Compound, Symmetry, Case, Method, Remark, Result
Ca₄TaN₄, "P1̄, No. 2", evaluated at temperature T = 600 K, DFT (r2SCAN), -, cubic anharmonicity of the forces at classical thermal amplitudes as a percentage of the harmonic term 22; percent 4-phonon contribution to τ⁻¹ of heat-carrying phonons 8; percentage contribution of tunneling to thermal conductivity 19
Bi₃O₂S₃, "I4/mmm, No. 139", -, HSE06+SOC, -, intrinsic Seebeck coefficient along the a axis at 300 K -466 uV/K; intrinsic Seebeck coefficient along the a axis at 600 K -243 uV/K; intrinsic Seebeck coefficient along the a axis at 900 K -165 uV/K
YRh2Si2, I4/mmm, -, DFT (r2SCAN), -, intraband plasma frequency Ωp 4.3 eV; rms Fermi velocity 0.50 ×10⁶ m/s; Allen–Dynes logarithmically averaged phonon energy 24 meV; Allen–Dynes root-mean-square phonon frequency ω2 31 meV; λ⟨ω²⟩ 320 meV²; phonon energy at which the cumulative electron-phonon coupling λ(ω) reaches half its total 21 meV
AgGa₅Se₄S₄, "P4̄2m, No. 111", -, DFT (r2SCAN), signs depend on the cell's orientation, linear electrooptic coefficient r63 (electronic only) -2.22 pm/V; linear electrooptic coefficient r41 (electronic only) -2.24 pm/V